{"formula": "AgCuAl", "sg": "Imm2, orthorhombic", "case": "(100) facet, 6.0 Å film", "xc": "DFT-LDA", "near-Fermi-level density of states (DOS, window half-width ≈ 0.2 eV) [states/eV per atom]": 0.306}